With transition-state theory on rev-vdW-DF2//r²SCAN+rVV10, we obtain for pyridine adsorbed on amorphous SiO₂ with 4.1 OH/nm² (1.45 nm² cell) (remark: not checked against measurements; one patch of a glass that a learned potential made; the slab has a lower form) an activation energy of non-dissociative desorption at 250 °C (Arrhenius) of 1.06 eV, a log10 of the rate coefficient for molecular desorption in s⁻¹ at 150 °C of 4.1, a log10 of the rate coefficient for molecular desorption in s⁻¹ at 250 °C of 6.5, a log10 of the rate coefficient for molecular desorption in s⁻¹ at 350 °C of 8.1 and a log10 of the rate coefficient for molecular desorption in s⁻¹ at 450 °C of 9.3.